Relaxed structures from a DFT study of Cd on Ga's site at the Ga core of the 90° Shockley partial in GaAs (F-43m)

They can include metastable forms and reference structures, such as a clean host or a free molecule. Learned potentials proposed many of the starting structures, and made any amorphous part.

The defect in the dipole's cell (As288CdGa287, charge -1), relaxed in r2SCAN:
576
Lattice="19.6274 -19.6999 0.0151 21.968 19.6999 -0.0305 0 0 16.0337" pbc="T T T"
Ga 22.726 -15.999 0.01
As 15.682 -13.528 0.01
As 22.626 -13.542 0.008
Ga 18.005 -12.707 0.012
As 10.981 -10.25 0.022
As 17.97 -10.25 0.009
Ga 20.289 -9.431 0.006
As 20.323 -6.973 0.008
As 27.201 -6.993 0
Ga 22.639 -6.152 0.003
Ga 29.503 -6.202 0.019
Ga 8.58 -6.126 0.014
As 22.766 -3.692 0.003
As 29.562 -3.743 0.013
Ga 3.801 -2.868 0.012
Ga 25.082 -2.865 -0.005
As 18.538 -0.425 0.011
Ga 1.106 0.414 0.02
As 35.446 2.829 0.004
As 21.145 2.869 -0.003
Ga 23.471 3.704 -0.007
Ga 37.759 3.715 -0.012
Ga 16.644 3.756 0
As 30.602 6.106 0.031
As 16.712 6.192 0.004
As 23.581 6.16 -0.003
Ga 19.004 6.994 -0.003
Ga 25.908 6.973 0.001
Ga 32.94 6.964 -0.001
As 12.131 9.41 -0.013
As 19.022 9.441 0.002
As 25.94 9.433 -0.003
Ga 14.427 10.203 0.026
Ga 21.318 10.265 -0.007
Ga 28.265 10.255 0.009
As 21.276 12.72 -0.011
As 28.232 12.717 -0.009
Ga 16.684 13.463 -0.01
Ga 23.579 13.543 -0.014
As 23.464 15.998 -0.023
Ga 18.846 16.799 -0.021
As 3.445 -0.417 0.075
Ga 7.918 0.39 0.054
Ga 30.586 3.622 0.085
As 14.401 12.643 0.068
Ga 31.871 -3.016 0.215
Ga 13.932 0.649 0.294
As 32.428 -0.626 0.723
Ga 11.675 0.587 1.3
As 34.722 -0.615 1.741
As 12.054 -3.63 1.833
Ga 12.121 -6.07 1.937
As 28.791 -0.474 1.949
Ga 24.323 0.422 1.933
As 10.978 2.914 1.895
Ga 8.707 7.004 1.945
As 16.983 -16.815 2.011
Ga 19.29 -15.986 2.015
As 19.173 -13.535 2.012
As 26.048 -13.512 1.988
Ga 14.474 -12.734 2.016
Ga 21.479 -12.715 2.009
As 14.468 -10.254 2.008
As 21.44 -10.26 2.007
As 28.306 -10.263 1.989
Ga 30.613 -9.51 2.001
Ga 9.797 -9.409 2.03
Ga 16.803 -9.416 2.015
Ga 23.741 -9.434 2.007
As 30.604 -7.081 2.008
As 16.834 -6.953 2.019
As 23.769 -6.982 2.006
As 9.79 -6.935 2.017
Ga 26.072 -6.176 2.001
Ga 19.17 -6.144 2.012
As 5.01 -3.672 2.026
As 19.297 -3.685 2.018
As 26.169 -3.719 1.998
Ga 35.104 -3.034 2.007
Ga 21.631 -2.861 2.002
Ga 28.47 -2.932 2.013
Cd 14.551 -2.814 1.97
As 21.973 -0.412 1.985
Ga 39.272 0.433 1.971
Ga 17.521 0.465 2.038
As 4.24 2.868 1.998
As 17.743 2.908 2.006
As 24.635 2.869 1.988
Ga 34.157 3.58 2.008
Ga 6.498 3.746 1.96
Ga 20.036 3.719 2.005
Ga 27.004 3.666 1.998
Ga 13.214 3.82 1.973
As 27.082 6.133 2
As 34.103 6.079 1.995
As 13.268 6.241 2.002
As 20.137 6.17 2.003
Ga 29.428 6.935 2.041
Ga 15.574 6.983 2.01
Ga 22.44 6.995 2.003
As 15.579 9.42 2.026
As 29.447 9.416 2.014
As 22.472 9.451 2.001
Ga 17.868 10.24 2.008
Ga 24.785 10.273 2.001
As 17.828 12.688 2.007
As 24.755 12.733 1.995
Ga 20.112 13.523 1.996
Ga 27.073 13.568 2
As 19.999 15.977 1.983
Ga 22.279 16.816 1.98
As 21.956 19.272 1.984
Ga 32.888 -6.304 2.115
Ga 7.332 -2.8 2.062
As 15.27 -0.301 2.064
Ga 4.651 0.419 2.063
As 31.709 2.774 2.138
As 32.853 -3.872 2.239
As 7.031 -0.343 2.198
Ga 31.034 0.399 2.453
As 11.788 -0.384 3.628
Ga 11.152 -2.77 3.908
As 38.074 -0.429 3.913
Ga 27.645 0.406 3.904
Ga 35.692 0.418 3.879
Ga 9.867 3.791 3.92
As 9.848 6.226 3.942
As 20.442 -16.826 4.017
Ga 22.735 -15.998 4.02
As 15.678 -13.54 4.014
As 22.621 -13.547 4.013
Ga 18.003 -12.715 4.013
Ga 24.913 -12.726 4.007
As 10.983 -10.26 4.025
As 17.973 -10.26 4.012
As 24.866 -10.279 4.007
Ga 27.161 -9.482 3.998
Ga 13.308 -9.368 4.003
Ga 20.291 -9.438 4.011
As 20.327 -6.982 4.009
As 27.158 -7.048 4.005
As 13.326 -6.884 3.972
Ga 29.465 -6.335 4.011
Ga 22.638 -6.154 4.008
Ga 15.699 -6.089 4.045
Ga 8.661 -6.006 4.028
As 29.461 -3.919 4.001
As 36.234 -3.768 4.031
As 22.762 -3.698 4.002
As 8.661 -3.499 4.045
Ga 3.776 -2.88 4.019
Ga 18.158 -2.86 4.04
Ga 25.073 -2.877 3.998
As 3.443 -0.424 4.016
As 25.349 -0.423 3.974
Ga 1.128 0.419 3.994
Ga 14.089 0.422 4.032
Ga 20.872 0.415 4.027
As 28.149 2.829 4.025
As 14.283 2.899 3.974
As 21.159 2.87 4.004
As 35.417 2.86 3.996
As 7.58 2.99 3.988
Ga 16.582 3.69 4.003
Ga 23.486 3.701 3.998
Ga 37.756 3.703 3.977
As 16.682 6.146 4.015
As 23.596 6.163 4.001
Ga 12.136 7.018 4.003
Ga 18.98 6.964 4.007
Ga 25.923 6.986 4.003
Ga 32.942 6.951 4.009
As 12.126 9.445 4.01
As 19.009 9.416 4.008
As 25.964 9.455 4.002
Ga 14.436 10.193 4.038
Ga 21.306 10.251 4.006
Ga 28.295 10.298 4.011
As 21.267 12.707 4
As 28.295 12.78 4.001
Ga 16.685 13.481 4.019
Ga 23.568 13.532 3.997
As 23.447 15.985 3.987
Ga 18.848 16.819 3.98
As 15.82 -3.657 4.094
As 18.534 -0.408 4.072
Ga 30.569 3.614 4.133
As 30.597 6.098 4.073
As 14.42 12.623 4.079
Ga 31.669 -3.043 4.242
Ga 8.083 0.598 4.284
As 31.156 -0.639 4.77
Ga 10.333 0.584 5.31
As 28.853 -0.622 5.762
As 34.777 -0.479 5.927
Ga 39.25 0.421 5.927
As 10.946 2.916 5.904
As 16.961 -16.824 6.015
Ga 19.275 -15.998 6.019
As 19.164 -13.544 6.02
As 26.047 -13.51 6.024
Ga 14.511 -12.696 6.018
Ga 21.472 -12.725 6.019
As 21.433 -10.27 6.017
As 28.309 -10.265 6.002
As 14.487 -10.231 6.003
Ga 30.608 -9.485 6.03
Ga 9.819 -9.388 6.028
Ga 16.826 -9.433 6.024
Ga 23.734 -9.446 6.01
As 30.602 -7.054 6.038
As 16.865 -6.986 6.02
As 23.756 -6.996 6.012
As 9.829 -6.9 6.027
Ga 19.191 -6.151 6.017
Ga 26.06 -6.206 6.011
Ga 12.181 -6.045 5.999
As 26.13 -3.758 6.01
As 4.98 -3.704 6.02
As 19.343 -3.696 6.018
As 12.238 -3.562 5.995
Ga 28.426 -3.026 5.985
Ga 21.667 -2.868 6.019
Ga 35.076 -2.943 6.017
Ga 7.284 -2.82 6.017
As 21.997 -0.418 6.021
Ga 24.309 0.437 6
As 4.237 2.874 6.012
As 17.697 2.863 6.011
As 24.624 2.883 6.01
Ga 6.504 3.748 6.016
Ga 13.23 3.731 5.978
Ga 20.012 3.684 6.004
Ga 26.977 3.7 6.003
Ga 34.236 3.694 6.038
As 20.122 6.145 6.01
As 13.253 6.177 5.998
As 27.078 6.16 6.014
As 34.156 6.155 6.011
Ga 8.712 6.995 5.963
Ga 15.553 6.961 6.02
Ga 22.431 6.974 6.005
Ga 29.421 6.976 6.049
As 15.572 9.403 6.04
As 22.465 9.432 6.007
As 29.457 9.451 6.023
Ga 17.865 10.221 6.012
Ga 24.779 10.255 6.006
As 17.835 12.668 6.011
As 24.744 12.713 6
Ga 20.112 13.529 6.002
Ga 27.059 13.543 5.999
As 20 15.987 5.989
Ga 22.282 16.825 5.99
As 21.973 19.284 5.963
Ga 32.896 -6.292 6.092
Ga 14.679 -2.798 6.065
As 6.753 -0.404 6.09
Ga 4.475 0.411 6.053
Ga 17.33 0.413 6.066
As 32.866 -3.857 6.172
As 14.939 -0.335 6.191
As 31.909 2.826 6.152
Ga 32.55 0.444 6.459
As 10.205 -0.391 7.629
Ga 10.822 -2.781 7.9
As 25.513 -0.422 7.94
Ga 27.901 0.419 7.899
Ga 35.93 0.393 7.882
Ga 9.878 3.761 7.923
As 20.434 -16.829 8.025
Ga 22.727 -16 8.026
As 15.682 -13.53 8.026
As 22.626 -13.543 8.023
Ga 18.008 -12.717 8.03
Ga 24.909 -12.685 8.015
As 17.977 -10.262 8.03
As 10.983 -10.247 8.037
As 24.88 -10.241 8.015
Ga 13.32 -9.409 8.013
Ga 20.294 -9.437 8.024
Ga 27.183 -9.442 8.005
As 20.331 -6.979 8.024
As 27.202 -6.993 8.016
As 13.359 -6.939 7.987
Ga 22.646 -6.156 8.021
Ga 29.503 -6.201 8.035
Ga 8.597 -6.113 8.032
Ga 15.713 -6.14 8.017
As 36.223 -3.794 8.004
As 8.501 -3.658 8.03
As 15.841 -3.685 8.033
As 22.78 -3.695 8.024
As 29.564 -3.743 8.027
Ga 3.8 -2.869 8.034
Ga 18.2 -2.873 8.019
Ga 25.093 -2.865 8.013
As 18.538 -0.425 8.018
As 38.224 -0.436 7.964
Ga 1.106 0.413 8.037
Ga 20.856 0.417 8.002
As 35.446 2.828 8.02
As 7.632 2.873 7.998
As 21.143 2.869 8.013
As 28.188 2.858 7.984
As 14.359 3.002 8.008
Ga 16.642 3.746 8.016
Ga 23.471 3.706 8.011
Ga 37.759 3.713 8.004
As 30.604 6.108 8.048
As 9.842 6.198 7.962
As 16.709 6.184 8.023
As 23.582 6.161 8.015
Ga 12.135 6.984 7.998
Ga 19.001 6.988 8.015
Ga 25.91 6.977 8.019
Ga 32.941 6.965 8.016
As 12.129 9.415 8.007
As 19.02 9.436 8.02
As 25.946 9.437 8.015
Ga 14.426 10.204 8.044
Ga 21.316 10.263 8.011
Ga 28.272 10.263 8.027
As 21.275 12.718 8.007
As 28.245 12.726 8.011
Ga 16.683 13.464 8.008
Ga 23.577 13.542 8.005
As 23.463 15.997 7.996
Ga 18.843 16.799 7.995
As 3.446 -0.417 8.092
Ga 7.916 0.391 8.07
Ga 30.587 3.624 8.103
As 14.4 12.644 8.086
Ga 31.872 -3.015 8.231
Ga 13.9 0.612 8.275
As 32.429 -0.626 8.74
Ga 11.655 0.599 9.315
As 34.722 -0.615 9.758
As 12.244 -3.566 9.866
As 10.973 2.923 9.911
As 16.983 -16.816 10.027
Ga 19.292 -15.992 10.031
As 19.177 -13.544 10.028
As 26.047 -13.511 10.005
Ga 14.476 -12.74 10.032
Ga 21.481 -12.719 10.026
As 14.47 -10.26 10.025
As 21.445 -10.265 10.024
As 28.305 -10.263 10.006
Ga 30.611 -9.505 10.019
Ga 9.82 -9.382 10.046
Ga 16.808 -9.435 10.031
Ga 23.746 -9.438 10.024
As 30.602 -7.078 10.025
As 16.846 -6.97 10.036
As 23.775 -6.986 10.023
As 9.831 -6.893 10.033
Ga 19.183 -6.154 10.029
Ga 26.077 -6.178 10.018
Ga 12.187 -6.046 9.959
As 5.021 -3.67 10.042
As 19.316 -3.693 10.035
As 26.178 -3.72 10.015
Ga 35.103 -3.034 10.024
Ga 21.651 -2.861 10.02
Ga 28.477 -2.932 10.03
Ga 14.695 -2.813 9.998
As 28.795 -0.474 9.966
As 21.978 -0.411 10.002
Ga 24.329 0.424 9.95
Ga 39.271 0.432 9.987
As 4.24 2.868 10.015
As 17.717 2.866 10.022
As 24.639 2.872 10.005
Ga 34.157 3.579 10.025
Ga 6.496 3.747 9.976
Ga 20.018 3.694 10.021
Ga 27.009 3.672 10.015
Ga 13.215 3.814 9.988
As 27.089 6.141 10.017
As 34.104 6.078 10.011
As 13.268 6.236 10.019
As 20.127 6.151 10.02
Ga 8.705 7.004 9.962
Ga 15.572 6.981 10.027
Ga 22.433 6.985 10.019
As 15.578 9.418 10.043
As 22.469 9.444 10.018
As 29.464 9.435 10.031
Ga 17.866 10.238 10.025
Ga 24.784 10.271 10.018
As 17.826 12.686 10.023
As 24.757 12.732 10.012
Ga 20.11 13.522 10.012
Ga 27.077 13.57 10.017
As 19.995 15.976 9.999
Ga 22.273 16.815 9.996
As 21.955 19.272 10
Ga 32.887 -6.302 10.132
Ga 7.348 -2.797 10.078
As 15.212 -0.398 10.079
Ga 4.651 0.419 10.079
Ga 17.503 0.405 10.05
Ga 29.437 6.948 10.058
As 7.033 -0.342 10.215
As 31.711 2.774 10.155
As 32.853 -3.871 10.256
Ga 31.036 0.4 10.471
As 11.764 -0.366 11.649
Ga 11.206 -2.757 11.936
As 38.073 -0.429 11.93
Ga 27.649 0.407 11.92
Ga 35.692 0.417 11.896
Ga 9.863 3.792 11.941
As 20.442 -16.827 12.035
Ga 22.735 -15.999 12.037
As 15.679 -13.543 12.032
As 22.621 -13.548 12.032
Ga 18.007 -12.727 12.027
Ga 24.913 -12.727 12.025
As 10.984 -10.258 12.044
As 17.98 -10.274 12.023
As 24.867 -10.28 12.026
Ga 27.161 -9.483 12.016
Ga 13.31 -9.381 12.022
Ga 20.296 -9.444 12.027
As 20.334 -6.987 12.026
As 27.159 -7.048 12.024
As 13.327 -6.895 12.002
Ga 29.466 -6.334 12.03
Ga 22.645 -6.157 12.023
Ga 15.69 -6.109 12.038
Ga 8.674 -5.998 12.045
As 29.462 -3.919 12.02
As 36.232 -3.768 12.048
As 22.777 -3.702 12.015
As 15.784 -3.643 12.032
As 8.697 -3.493 12.047
Ga 3.771 -2.88 12.028
Ga 18.168 -2.854 12.036
Ga 25.084 -2.878 12.013
As 3.441 -0.424 12.032
As 25.353 -0.423 11.99
Ga 1.127 0.419 12.01
Ga 20.873 0.416 12.041
As 28.151 2.83 12.041
As 14.287 2.868 11.975
As 21.155 2.87 12.021
As 35.417 2.859 12.013
As 7.577 2.992 12.005
Ga 16.581 3.679 12.022
Ga 23.485 3.701 12.013
Ga 37.756 3.701 11.995
As 16.68 6.136 12.029
As 9.847 6.226 11.958
As 23.595 6.163 12.017
Ga 12.134 7.021 12.016
Ga 18.978 6.958 12.023
Ga 25.924 6.988 12.018
Ga 32.943 6.951 12.025
As 12.125 9.448 12.025
As 19.007 9.411 12.023
As 25.968 9.458 12.017
Ga 21.303 10.248 12.021
Ga 28.3 10.303 12.027
As 21.265 12.704 12.016
As 28.304 12.786 12.015
Ga 16.684 13.481 12.035
Ga 23.566 13.53 12.011
As 23.443 15.984 11.999
Ga 18.846 16.819 11.997
As 18.527 -0.408 12.095
Ga 14.064 0.389 12.076
Ga 30.571 3.615 12.149
As 30.598 6.101 12.09
Ga 14.435 10.194 12.054
As 14.419 12.623 12.095
Ga 31.67 -3.043 12.261
Ga 8.076 0.601 12.304
As 31.156 -0.639 12.787
Ga 10.314 0.585 13.348
As 28.854 -0.621 13.78
As 34.777 -0.479 13.944
Ga 39.25 0.421 13.944
As 10.944 2.915 13.922
As 16.961 -16.824 14.033
Ga 19.275 -15.998 14.037
As 19.163 -13.544 14.04
As 26.046 -13.509 14.043
Ga 14.511 -12.697 14.035
Ga 21.472 -12.725 14.037
As 21.433 -10.27 14.036
As 28.309 -10.265 14.02
As 14.487 -10.233 14.023
Ga 30.608 -9.485 14.047
Ga 9.819 -9.388 14.048
Ga 16.827 -9.437 14.021
Ga 23.734 -9.446 14.028
As 16.866 -6.991 14.013
As 23.756 -6.996 14.032
As 9.828 -6.9 14.046
Ga 19.191 -6.151 14.027
Ga 26.059 -6.206 14.029
Ga 12.18 -6.044 14.03
As 26.13 -3.758 14.03
As 4.974 -3.704 14.022
As 19.343 -3.696 14.018
As 12.23 -3.561 14.033
Ga 28.426 -3.026 14.004
Ga 21.667 -2.868 14.018
Ga 35.077 -2.943 14.035
Ga 7.275 -2.819 14.014
As 21.995 -0.418 14.035
Ga 24.307 0.437 14.014
As 4.236 2.874 14.03
As 17.697 2.861 14.031
As 24.623 2.882 14.025
Ga 6.503 3.749 14.036
Ga 13.23 3.724 13.98
Ga 20.011 3.683 14.024
Ga 26.976 3.699 14.018
As 20.122 6.145 14.026
As 13.253 6.172 14.002
As 27.078 6.16 14.03
As 34.156 6.154 14.027
Ga 8.712 6.994 13.981
Ga 15.553 6.959 14.033
Ga 22.431 6.973 14.021
As 22.464 9.432 14.022
As 29.456 9.451 14.039
Ga 17.865 10.22 14.028
Ga 24.778 10.255 14.02
As 17.835 12.667 14.026
As 24.742 12.713 14.014
Ga 20.112 13.529 14.018
Ga 27.058 13.543 14.01
As 20 15.987 14.005
Ga 22.282 16.825 14.005
As 21.973 19.284 13.981
As 30.602 -7.054 14.057
Ga 32.896 -6.292 14.11
Ga 14.673 -2.798 14.07
As 6.748 -0.403 14.109
Ga 4.471 0.411 14.069
Ga 17.327 0.411 14.098
Ga 34.236 3.694 14.055
Ga 29.421 6.975 14.066
As 15.572 9.402 14.054
As 32.866 -3.858 14.19
As 14.938 -0.336 14.225
As 31.909 2.825 14.169
Ga 32.551 0.444 14.476
As 10.203 -0.398 15.656
Ga 10.747 -2.808 15.921
Ga 27.897 0.418 15.916
Ga 35.93 0.394 15.9
Ga 9.881 3.759 15.946
As 20.433 -16.828 16.044
Ga 24.909 -12.684 16.034
As 24.879 -10.239 16.034
Ga 13.317 -9.399 16.031
Ga 27.183 -9.442 16.023
As 13.359 -6.932 16.013
Ga 15.725 -6.13 16.007
As 36.225 -3.794 16.021
As 8.443 -3.673 16.027
As 15.877 -3.713 15.961
Ga 18.188 -2.88 16.014
As 25.508 -0.422 15.956
As 38.225 -0.436 15.982
Ga 20.849 0.416 16.017
As 7.633 2.873 16.015
As 28.186 2.857 16
As 14.356 3.029 16.014
As 9.843 6.197 15.979
Ga 12.138 6.978 16.009
